DFT results

trigonal InAl₂PAs₂ (No. 156); GGA-PBEsol; frequency of the lowest Γ-point optical mode (negative values denote imaginary frequencies) 47.06 cm-1; directionally averaged lattice thermal conductivity κL at 300 K 17.35 W m⁻¹ K⁻¹; 300 K lattice thermal conductivity (LTC) transverse to the c axis 20.57 W m⁻¹ K⁻¹; lattice thermal conductivity parallel to c (300 K) 10.91 W m⁻¹ K⁻¹; average lattice thermal conductivity of the isotopically pure crystal at 300 K 17.37 W m⁻¹ K⁻¹